Simulation summary

Formula & Space group & Case & Functional & E_vac − E_CBM [eV] & measured \\
\hline
magnesium tin nitride & R3m, #160 & (11-20) slab, 3.4 Å thin film & PBE+D3(BJ) & 4.16 & - \\
Cd3SSeTe & Cm, #8 & (010) slab, 6.5 Å thin film & AM05 & 3.80 & - \\
rocksalt silver monochloride & Fm-3m, #225 & (001) slab, 8.4 Å thin film & GGA-PBE & 4.43 & AgCl (Fm-3m): electron affinity = 3 eV \\
stishovite (SiO2) & P42/mnm & (001) surface, 8.1 Å film & PW91 & 4.43 & SiO2 (amorphous): electron affinity = 0.9 eV (298 K) \\
ScZnInO4 & R3m, #160 & (11-20) slab, 6.8 Å thin film & GGA-PBEsol & 3.62 & - \\
2H-WTe2 & P63/mmc & sheet, 1 layer & rev-vdW-DF2 & 3.79 & - \\
ordered Sn0.5Ge0.5SSe & - & two-dimensional structure & PBE+D3(BJ) & 5.38 & - \\
BiSbTe3 & P21/m, #11 & two-dimensional structure, 2-layer & HSE06@PBE & 4.16 & - \\